Calculations on hexagonal Y$_{3}$Mg$_{3}$RhPtCu [P-6] with DFT (r2SCAN) yield an yttrium 4d density of states at the Fermi energy per eV per yttrium atom of 1.28, a rhodium 4d density of states at the Fermi energy per eV per rhodium atom of 0.37, a platinum 5d density of states at the Fermi energy per eV per platinum atom of 0.15 and a copper 3d density of states at the Fermi energy per eV per copper atom of 0.097.
Calculations on orthorhombic Mg$_{3}$Pd$_{2}$Sn$_{3}$ [Cmcm] with DFT (r2SCAN) yield a palladium 4d density of states at the Fermi energy per eV per palladium atom of 0.24, a tin 5s density of states at the Fermi energy per eV per tin atom of 0.054 and a tin 5p density of states at the Fermi energy per eV per tin atom of 0.68.
Calculations on orthorhombic Nb$_{3}$WTe$_{6}$Se$_{2}$ [Imm2] with r2SCAN+rVV10 yield a niobium 4d density of states at the Fermi energy per eV per niobium atom of 0.58, a tungsten 5d density of states at the Fermi energy per eV per tungsten atom of 0.90, a tellurium 5s density of states at the Fermi energy per eV per tellurium atom of 0.013, a tellurium 5p density of states at the Fermi energy per eV per tellurium atom of 0.20 and a selenium 4p density of states at the Fermi energy per eV per selenium atom of 0.15.
With DFT (r2SCAN), we obtain for orthorhombic MgAg$_{4}$Sn [Cmmm] a silver 4d density of states at the Fermi energy per eV per silver atom of 0.042, a tin 5s density of states at the Fermi energy per eV per tin atom of 0.065 and a tin 5p density of states at the Fermi energy per eV per tin atom of 0.58.
Calculations on PuSF [P4/nmm] with DFT (r2SCAN) yield a plutonium 6d density of states at the Fermi energy per eV per plutonium atom of 0.032, a plutonium 5f density of states at the Fermi energy per eV per plutonium atom of 0.47, a sulfur 3p density of states at the Fermi energy per eV per sulfur atom of 0.032 and a fluorine 2p density of states at the Fermi energy per eV per fluorine atom of 0.003.
With DFT (r2SCAN), we obtain for CoPt9In2 [P4/mmm] a cobalt 3d density of states at the Fermi energy per eV per cobalt atom of 0.54, a platinum 5d density of states at the Fermi energy per eV per platinum atom of 0.82, an indium 5s density of states at the Fermi energy per eV per indium atom of 0.11 and an indium 5p density of states at the Fermi energy per eV per indium atom of 0.085.
With DFT (r2SCAN), we obtain for rhombohedral Co$_{3}$Ga$_{4}$ [R-3m] a cobalt 3d density of states at the Fermi energy per eV per cobalt atom of 1.09, a gallium 4s density of states at the Fermi energy per eV per gallium atom of 0.027 and a gallium 4p density of states at the Fermi energy per eV per gallium atom of 0.19.
Calculations on tetragonal Y$_{2}$FeAuC [P4/mmm] with DFT (r2SCAN) yield an yttrium 4d density of states at the Fermi energy per eV per yttrium atom of 0.43, an iron 3d density of states at the Fermi energy per eV per iron atom of 0.31, a gold 5d density of states at the Fermi energy per eV per gold atom of 0.055 and a carbon 2p density of states at the Fermi energy per eV per carbon atom of 0.061.
Calculations on tetragonal Sn$_{4}$S$_{5}$ [I4/m] with r2SCAN+rVV10 yield a tin 5s density of states at the Fermi energy per eV per tin atom of 0.26, a tin 5p density of states at the Fermi energy per eV per tin atom of 0.12 and a sulfur 3p density of states at the Fermi energy per eV per sulfur atom of 0.32.
Calculations on tetragonal Cs$_{3}$Li$_{2}$F$_{6}$ [I4/mmm] with DFT (r2SCAN) yield a fluorine 2p density of states at the Fermi energy per eV per fluorine atom of 0.69.
With DFT (r2SCAN), we obtain for Ru2AlSi [Fm-3m] a ruthenium 4d density of states at the Fermi energy per eV per ruthenium atom of 0.66, an aluminum 3p density of states at the Fermi energy per eV per aluminum atom of 0.11 and a silicon 3p density of states at the Fermi energy per eV per silicon atom of 0.094.
With DFT (r2SCAN), we obtain for rhombohedral Ba$_{4}$HfIr$_{3}$O$_{12}$ [R-3m] a barium 5d density of states at the Fermi energy per eV per barium atom of 0.036, a hafnium 5d density of states at the Fermi energy per eV per hafnium atom of 0.010, an iridium 5d density of states at the Fermi energy per eV per iridium atom of 1.07 and an oxygen 2p density of states at the Fermi energy per eV per oxygen atom of 0.25.
Calculations on rhombohedral ScNi$_{3}$Al$_{9}$ [R32] with DFT (r2SCAN) yield a scandium 3d density of states at the Fermi energy per eV per scandium atom of 0.43, a nickel 3d density of states at the Fermi energy per eV per nickel atom of 0.14 and an aluminum 3p density of states at the Fermi energy per eV per aluminum atom of 0.12.
With DFT (r2SCAN), we obtain for rhombohedral Sr$_{3}$Ni$_{7}$B$_{2}$ [R-3m] a strontium 4d density of states at the Fermi energy per eV per strontium atom of 0.17, a nickel 3d density of states at the Fermi energy per eV per nickel atom of 0.19 and a boron 2p density of states at the Fermi energy per eV per boron atom of 0.20.
With DFT (r2SCAN), we obtain for tetragonal La$_{2}$Ag$_{3}$ZnIn$_{4}$ [P-4m2] a lanthanum 5d density of states at the Fermi energy per eV per lanthanum atom of 1.05, a lanthanum 4f density of states at the Fermi energy per eV per lanthanum atom of 0.10, a silver 4d density of states at the Fermi energy per eV per silver atom of 0.072, a zinc 3d density of states at the Fermi energy per eV per zinc atom of 0.010, an indium 5s density of states at the Fermi energy per eV per indium atom of 0.040 and an indium 5p density of states at the Fermi energy per eV per indium atom of 0.48.
With DFT (r2SCAN), we obtain for Ba11Sr4 [P42/mnm] a barium 5d density of states at the Fermi energy per eV per barium atom of 1.01 and a strontium 4d density of states at the Fermi energy per eV per strontium atom of 0.49.
With DFT (r2SCAN), we obtain for orthorhombic FeRh$_{2}$Ir [Cmmm] an iron 3d density of states at the Fermi energy per eV per iron atom of 0.71, a rhodium 4d density of states at the Fermi energy per eV per rhodium atom of 0.75 and an iridium 5d density of states at the Fermi energy per eV per iridium atom of 0.95.
With DFT (r2SCAN), we obtain for orthorhombic Mg$_{2}$ZnGa$_{3}$ [Fmmm] a zinc 3d density of states at the Fermi energy per eV per zinc atom of 0.012, a gallium 4s density of states at the Fermi energy per eV per gallium atom of 0.090 and a gallium 4p density of states at the Fermi energy per eV per gallium atom of 0.33.
With DFT (r2SCAN), we obtain for cubic Sc$_{4}$RhZn [F-43m] a scandium 3d density of states at the Fermi energy per eV per scandium atom of 1.07, a rhodium 4d density of states at the Fermi energy per eV per rhodium atom of 0.20 and a zinc 3d density of states at the Fermi energy per eV per zinc atom of 0.017.
With DFT (r2SCAN), we obtain for hexagonal TiNb$_{3}$S$_{6}$ [P6$_{3}$22] a titanium 3d density of states at the Fermi energy per eV per titanium atom of 0.22, a niobium 4d density of states at the Fermi energy per eV per niobium atom of 0.022 and a sulfur 3p density of states at the Fermi energy per eV per sulfur atom of 0.004.
With DFT (r2SCAN), we obtain for rhombohedral LaPt$_{4}$GaAl$_{2}$ [R-3m] a lanthanum 5d density of states at the Fermi energy per eV per lanthanum atom of 0.32, a lanthanum 4f density of states at the Fermi energy per eV per lanthanum atom of 0.050, a platinum 5d density of states at the Fermi energy per eV per platinum atom of 0.11, a gallium 4s density of states at the Fermi energy per eV per gallium atom of 0.038, a gallium 4p density of states at the Fermi energy per eV per gallium atom of 0.20 and an aluminum 3p density of states at the Fermi energy per eV per aluminum atom of 0.22.
Calculations on tetragonal CaIrGa$_{6}$ [P4/mmm] with DFT (r2SCAN) yield a calcium 3d density of states at the Fermi energy per eV per calcium atom of 0.23, an iridium 5d density of states at the Fermi energy per eV per iridium atom of 0.33, a gallium 4s density of states at the Fermi energy per eV per gallium atom of 0.037 and a gallium 4p density of states at the Fermi energy per eV per gallium atom of 0.25.
With DFT (r2SCAN), we obtain for monoclinic Rh$_{5}$Cu [Cm] a rhodium 4d density of states at the Fermi energy per eV per rhodium atom of 1.51 and a copper 3d density of states at the Fermi energy per eV per copper atom of 0.43.
Calculations on tetragonal CoIr [P4/mmm] with DFT (r2SCAN) yield a cobalt 3d density of states at the Fermi energy per eV per cobalt atom of 1.07 and an iridium 5d density of states at the Fermi energy per eV per iridium atom of 0.74.
With DFT (r2SCAN), we obtain for orthorhombic LaNi$_{6}$Ga$_{6}$ [Immm] a lanthanum 5d density of states at the Fermi energy per eV per lanthanum atom of 0.58, a lanthanum 4f density of states at the Fermi energy per eV per lanthanum atom of 0.071, a nickel 3d density of states at the Fermi energy per eV per nickel atom of 0.59, a gallium 4s density of states at the Fermi energy per eV per gallium atom of 0.038 and a gallium 4p density of states at the Fermi energy per eV per gallium atom of 0.35.
With DFT (r2SCAN), we obtain for tetragonal Ca$_{2}$Ir$_{4}$GeP$_{3}$ [P-4m2] a calcium 3d density of states at the Fermi energy per eV per calcium atom of 0.23, an iridium 5d density of states at the Fermi energy per eV per iridium atom of 0.30, a germanium 4s density of states at the Fermi energy per eV per germanium atom of 0.033, a germanium 4p density of states at the Fermi energy per eV per germanium atom of 0.34 and a phosphorus 3p density of states at the Fermi energy per eV per phosphorus atom of 0.20.
Calculations on tetragonal CaY$_{2}$Bi$_{2}$ [P4/mbm] with r2SCAN+rVV10 yield a calcium 3d density of states at the Fermi energy per eV per calcium atom of 0.24, an yttrium 4d density of states at the Fermi energy per eV per yttrium atom of 0.43, a bismuth 6s density of states at the Fermi energy per eV per bismuth atom of 0.002 and a bismuth 6p density of states at the Fermi energy per eV per bismuth atom of 0.036.
With DFT (r2SCAN), we obtain for monoclinic Ba$_{24}$Sr$_{5}$ [Cm] a barium 5d density of states at the Fermi energy per eV per barium atom of 0.75 and a strontium 4d density of states at the Fermi energy per eV per strontium atom of 0.36.
With DFT (r2SCAN), we obtain for orthorhombic Ti$_{3}$Mn$_{2}$RuSi$_{3}$ [Amm2] a titanium 3d density of states at the Fermi energy per eV per titanium atom of 0.58, a manganese 3d density of states at the Fermi energy per eV per manganese atom of 0.70, a ruthenium 4d density of states at the Fermi energy per eV per ruthenium atom of 0.52 and a silicon 3p density of states at the Fermi energy per eV per silicon atom of 0.11.
With DFT (r2SCAN), we obtain for orthorhombic Ti$_{5}$WMn$_{6}$ [Cmmm] a titanium 3d density of states at the Fermi energy per eV per titanium atom of 0.45, a tungsten 5d density of states at the Fermi energy per eV per tungsten atom of 0.19 and a manganese 3d density of states at the Fermi energy per eV per manganese atom of 0.85.
Calculations on orthorhombic TiNiRuIr [Pmmm] with DFT (r2SCAN) yield a titanium 3d density of states at the Fermi energy per eV per titanium atom of 0.51, a nickel 3d density of states at the Fermi energy per eV per nickel atom of 0.47, a ruthenium 4d density of states at the Fermi energy per eV per ruthenium atom of 1.13 and an iridium 5d density of states at the Fermi energy per eV per iridium atom of 0.55.
Calculations on tetragonal Ag$_{6}$GeO$_{4}$(SeO$_{4}$) [I4$_{1}$/amd] with DFT (r2SCAN) yield a silver 4d density of states at the Fermi energy per eV per silver atom of 0.034, a germanium 4s density of states at the Fermi energy per eV per germanium atom of 0.003, a germanium 4p density of states at the Fermi energy per eV per germanium atom of 0.00, a selenium 4p density of states at the Fermi energy per eV per selenium atom of 0.00 and an oxygen 2p density of states at the Fermi energy per eV per oxygen atom of 0.023.